{"compound": "SnGeTe2", "space_group": "R3m", "system": "Sn vacancy", "method": "r2SCAN+rVV10 with HSE06 band edges", "remark": "Its formation energy is below zero at every Fermi level, so either the crystal takes up this defect in bulk, or a competing phase that would limit it isn't listed", "transition level above valence band (0/-1) [eV]": 0.01, "transition level below conduction band (0/-1) [eV]": 0.27, "transition level above valence band (-1/-2) [eV]": 0.03, "transition level below conduction band (-1/-2) [eV]": 0.25}
{"compound": "BaMgTe₂", "space_group": "Pnma", "system": "Li_Mg center", "method": "DD-RSH-CAM", "remark": "further charges may be stable", "transition level above valence band (0/-1) [eV]": 0.42, "transition level below conduction band (0/-1) [eV]": 1.85}